Task: estimate the rev-vdW-DF2 result for the O-transfer step from adsorbed CH3N(CH3)CH2CH(O)N(CH3)CH3 to the Co(0001) surface, CH3N(CH3)CH2CH(O)N(CH3)CH3* → CH3N(CH3)CH2CHN(CH3)CH3* + O* (remark: not checked against measurements).
Answer: reaction energy relative to isolated adsorbed species, without coadsorbate interactions -0.33 eV